Simulation summary

r2SCAN+rVV10 run on In4AsP3 (P-43m), oxygen-for-phosphorus substitution (O_P), ordered alloy finished: distance from the O atom to its nearest neighbour, In (charge -1) = 2.15 Å, displacement of the O atom from the lattice site (charge -1) = 0.56 Å
HSE06 run on ZB InP, oxygen-for-phosphorus substitution (O_P) finished: distance from the O atom to its nearest neighbour, In (charge +1) = 2.34 Å, displacement of the O atom from the lattice site (charge +1) = 0.03 Å, distance from the O atom to its nearest neighbour, In (charge 0) = 2.29 Å, displacement of the O atom from the lattice site (charge 0) = 0.04 Å, distance from the O atom to its nearest neighbour, In (charge -1) = 2.25 Å, displacement of the O atom from the lattice site (charge -1) = 0.07 Å